{"compound": "Sr2CuO2I2", "space_group": "I4/mmm", "system": "isolated sheet, layer number N = 1", "method": "PBE+D3(BJ)", "energy of cleavage [J/m^2]": 0.32}
{"compound": "LuTe2", "space_group": "P4/nmm", "system": "neutral tellurium monovacancy (5-fold site), 24-atom host supercell", "method": "PBEsol", "mean outward NN displacement Δr around the defect [Å]": 0.155, "maximum change in position of a host atom [Å]": 0.183}